GGA-PBEsol run on Ga3AlNi10Mn2 (space group Amm2) finished: net magnetic moment μ = 0.50 Bohr magnetons per atom
GGA-PBEsol run on GaRh2V (space group I4/mmm), (100) surface, 5.9 Å thick finished: net magnetic moment μ = 0.24 Bohr magnetons per atom
HSE run on OsK2CsO4 (space group I-4m2), (100) surface, 16.0 Å thick finished: net magnetic moment μ = 0.12 Bohr magnetons per atom
GGA-PBEsol run on CsNiCl3-type rubidium cobalt trichloride, (11-20) surface, 6.9 Å thick finished: net magnetic moment μ = 0.60 Bohr magnetons per atom